Task: estimate the LC-ωPBE-D3(BJ)/SMD//B3LYP-D4 with no outer waters result for the aqueous conversion of [Zn(CH2N5)2(H2O)4] (octahedral, singlet, ligand bound by 2 ring N) to [Zn(CH2N5)2(H2O)3] (trigonal bipyramidal, singlet, ligand bound by 2 ring N) (balanced by liquid water; ligand, in any protonation state: 5-aminotetrazolate) (remark: not checked against measurements).
Answer: standard ΔG at 25 °C -10.0 kJ mol⁻¹

Q: What does PBE0-D3(BJ)/SMD//B3LYP-D4 with no outer waters give for the aqueous conversion of [Ru(NH2OH)3(H2O)3]³⁺ (octahedral, doublet, ligand bound by 2 O on N and 1 amine N, protonated at O on N and amine N ×2) to [Ru(NH2OH)3(H2O)3]³⁺ (octahedral, doublet, ligand bound by 1 O on N and 2 amine N, protonated at O on N ×2 and amine N) (ligand, in any protonation state: hydroxylamine) (remark: not checked against measurements)?
A: The standard ΔG at 25 °C is -10.1 kJ mol⁻¹.

Task: estimate the LC-ωPBE-D3(BJ)/SMD//B3LYP-D4 with no outer waters result for the aqueous conversion of [Ti(C2H4NO2)2(OH)2] (distorted octahedral, singlet, ligand bound by 2 amine N and 2 carboxyl O) to [TiO(C2H4NO2)(C2H5NO2)(OH)] (trigonal bipyramidal, singlet, ligand bound by 1 amine N and 2 carboxyl O, protonated at amine N) (balanced by liquid water; ligand, in any protonation state: glycinate) (remark: not checked against measurements).
Answer: standard ΔG at 25 °C 11.7 kJ mol⁻¹

Task: estimate the LC-ωPBE-D3(BJ)/SMD//B3LYP-D4 with no outer waters result for the aqueous conversion of [Ce(HO2)3(H2O)3] (roughly tricapped trigonal prismatic, doublet, ligand bound by 3 O and 3 OH, protonated at coordinated O ×3) to [Ce(HO2)3(H2O)] (capped octahedral, doublet, ligand bound by 3 O and 3 OH, protonated at coordinated O ×3) (balanced by liquid water; ligand, in any protonation state: peroxide) (remark: not checked against measurements).
Answer: standard ΔG at 25 °C -3.7 kJ mol⁻¹

Q: What does ωB97M-V/SMD//B3LYP-D4 with no outer waters give for the aqueous conversion of [Co(NH3)2(OH)(H2O)3]⁺ (octahedral, quartet) to [Co(NH3)2(OH)(H2O)2]⁺ (trigonal bipyramidal, quartet) (any H2O consumed or released counted as liquid water) (remark: not checked against measurements)?
A: The standard ΔG at 25 °C is -5.3 kJ mol⁻¹.

Q: What does LC-ωPBE-D3(BJ)/SMD//B3LYP-D4 with no outer waters give for the aqueous conversion of [Ru(HO2)(OH)4(H2O)]⁻ (octahedral, triplet, ligand bound by 1 O, protonated at O) to [Ru(O2)(OH)3(H2O)]⁻ (trigonal bipyramidal, singlet, ligand bound by 1 O) (balanced by liquid water; ligand, in any protonation state: peroxide) (remark: not checked against measurements)?
A: The standard ΔG at 25 °C is 26.7 kJ mol⁻¹.

Q: What does PBE0-D3(BJ)/SMD//B3LYP-D4 with no outer waters give for the aqueous conversion of [TiF2(H2O)4]²⁺ (octahedral, singlet) to [TiF2(H2O)5]²⁺ (pentagonal bipyramidal, singlet) (balanced by liquid water) (remark: not checked against measurements)?
A: The standard ΔG at 25 °C is 28.0 kJ mol⁻¹.

Q: What does ωB97M-V/SMD//B3LYP-D4 with no outer waters give for the aqueous conversion of [Hf(C3H2O4)(OH)2(H2O)3] (distorted pentagonal bipyramidal, singlet, ligand bound by 2 carboxyl O) to [Hf(C3H3O4)(OH)3(H2O)2] (octahedral, singlet, ligand bound by 1 carboxyl O, protonated at carboxyl O) (balanced by liquid water; ligand, in any protonation state: malonate) (remark: not checked against measurements)?
A: The standard ΔG at 25 °C is 15.0 kJ mol⁻¹.

Q: What does r2SCAN-D4/SMD//B3LYP-D4 with no outer waters give for the aqueous conversion of [Cu(H3SiO4)(OH)(H2O)3] (square pyramidal, doublet, ligand bound by 1 O, protonated at O ×3) to [Cu(H3SiO4)(OH)(H2O)2] (square planar, doublet, ligand bound by 1 O, protonated at O ×3) (balanced by liquid water; ligand, in any protonation state: silicate) (remark: not checked against measurements)?
A: The standard ΔG at 25 °C is 6.5 kJ mol⁻¹.

Task: estimate the r2SCAN-D4/SMD//B3LYP-D4 with no outer waters result for the aqueous conversion of [Cu(C4H5NO4)(H2O)3] (octahedral, doublet, ligand bound by 1 amine N and 2 carboxyl O) to [Cu(C4H5NO4)(H2O)2] (square pyramidal, doublet, ligand bound by 1 amine N and 2 carboxyl O) (balanced by liquid water; ligand, in any protonation state: iminodiacetate) (remark: not checked against measurements).
Answer: standard ΔG at 25 °C -6.1 kJ mol⁻¹

Q: What does ωB97M-V/SMD//B3LYP-D4 with no outer waters give for the aqueous conversion of [CeF3(H2O)5]⁺ (dodecahedral, singlet) to [CeF3(H2O)4]⁺ (pentagonal bipyramidal, singlet) (balanced by liquid water) (remark: not checked against measurements)?
A: The standard ΔG at 25 °C is 1.9 kJ mol⁻¹.

Task: estimate the ωB97M-V/SMD//B3LYP-D4 with no outer waters result for the aqueous conversion of [Ti(H2O)7]⁴⁺ (capped trigonal prismatic, singlet) to [Ti(H2O)8]⁴⁺ (square antiprismatic, singlet) (balanced by liquid water) (remark: not checked against measurements).
Answer: standard ΔG at 25 °C 6.8 kJ mol⁻¹

Q: What does LC-ωPBE-D3(BJ)/SMD//B3LYP-D4 with no outer waters give for the aqueous conversion of [WO2(C2H4O2)(OH)2(H2O)] (distorted octahedral, singlet, ligand bound by 1 carboxyl O, protonated at carboxyl O) to [WO2(C2H3O2)(OH)(H2O)2] (octahedral, singlet, ligand bound by 1 carboxyl O) (balanced by liquid water; ligand, in any protonation state: acetate) (remark: not checked against measurements)?
A: The standard ΔG at 25 °C is 4.7 kJ mol⁻¹.

Q: What does ωB97M-V/SMD//B3LYP-D4 with 12 explicit outer waters and a learned potential's vibrations give for the aqueous conversion of [Ba(HO2)(OH)(H2O)5] (capped octahedral, singlet, ligand bound by 1 O, protonated at O) to [Ba(HO2)(OH)(H2O)7] (capped square antiprismatic, singlet, ligand bound by 1 O, protonated at O) (balanced by liquid water; ligand, in any protonation state: peroxide) (remark: not checked against measurements; unsure by about 10 kJ/mol)?
A: The standard ΔG at 25 °C is 14.0 kJ mol⁻¹.

Q: What does PBE0-D3(BJ)/SMD//B3LYP-D4 with no outer waters give for the aqueous conversion of [Cu(C5H7O2)(H2O)] (distorted T-shaped, singlet, ligand bound by 2 carbonyl O) to [Cu(C5H7O2)(H2O)2] (tetrahedral, singlet, ligand bound by 2 carbonyl O) (balanced by liquid water; ligand, in any protonation state: acetylacetonate) (remark: not checked against measurements)?
A: The standard ΔG at 25 °C is 13.9 kJ mol⁻¹.

Q: What does ωB97M-V/SMD//B3LYP-D4 with no outer waters give for the aqueous conversion of [As(C2O4)(OH)] (trigonal pyramidal, singlet, ligand bound by 2 carboxyl O) to [As(C2O4)(OH)(H2O)] (seesaw, singlet, ligand bound by 2 carboxyl O) (balanced by liquid water; ligand, in any protonation state: oxalate) (remark: not checked against measurements)?
A: The standard ΔG at 25 °C is 12.1 kJ mol⁻¹.